compound; symmetry; system; method; remark; result
CoPt3GeSi3; #6; -; MACE-MPA-0 (machine-learned potential); without LO-TO splitting; highest optical phonon frequency at Γ 403 cm-1
Na2FeSnSe4; #82; -; HSE06; not the ground state; magnetization M 0.00 μB per atom
Sc4BiSe3; #47; +1.2% axial strain in the [010] direction; r2SCAN; -; cell volume per atom 22.3 A^3/atom
Pt2Ni3Pb4; #156; -0.75% (0001) biaxial strain; HSE06; -; cell volume per atom 18.6 A^3/atom